Calculated properties

transition-state theory on rev-vdW-DF2//r2SCAN+rVV10 predicts that bis(acetylacetonato)dicarbonylruthenium adsorbed on TiN(111) covered by a complete O layer continuing the N sublattice, with H on one third of the O atoms (supercell area of 1.62 nm²) (remark: not checked against measurements) has a lg(k_des/s⁻¹), molecular desorption, T = 150 °C of 12.3. transition-state theory on rev-vdW-DF2//r2SCAN+rVV10 predicts that tetrakis(dimethylamido)hafnium adsorbed on a full inhibitor layer of CF3C2H4SH (bound by CF3C2H4SH + OH* → C3H4SF3* + H2O; 3.3 per nm²) on amorphous HfO2 with 6.7 OH per nm² (1.19 nm² cell) (remark: not checked against measurements; one patch of a glass that a learned potential made; with estimated vibrations) has a lg(k_des/s⁻¹), molecular desorption, T = 150 °C of 12.2. transition-state theory on rev-vdW-DF2//r2SCAN+rVV10 predicts that tricarbonyl(trimethylenemethane)ruthenium adsorbed on a full inhibitor layer of aniline (bound by aniline → C6H6N* + ½ H2; 3.9 per nm²), less one molecule per cell, on pristine Cu(100) (supercell area of 1.01 nm²) (remark: not checked against measurements; with estimated vibrations) has a lg(k_des/s⁻¹), molecular desorption, T = 150 °C of 12.0. transition-state theory on r2SCAN+rVV10 gives bis(ethylcyclopentadienyl)ruthenium adsorbed on a full inhibitor layer of butanethiol (bound by BuSH → C4H9S* + ½ H2; 6.1 per nm²), less one molecule per cell, on pristine W(110) (supercell area of 1.48 nm²) (remark: not checked against measurements; the reference layer relaxed to a lower form; with estimated vibrations) a lg(k_des/s⁻¹), molecular desorption, T = 150 °C of 12.5. transition-state theory on ωB97M-V//r2SCAN+rVV10 predicts that H2 adsorbed on a full inhibitor layer of aniline (bound by aniline → C6H6N* + H*; 1.4 per nm²) on dried amorphous SiO2, with strained, exposed Si and 1.4 free OH per nm² (1.45 nm² cell) (remark: r2SCAN+rVV10 missed its lab check on layers' densities and losses; one patch of a glass that a learned potential made; the slab has a lower form) has a lg(k_des/s⁻¹), molecular desorption, T = 450 °C of 13.1.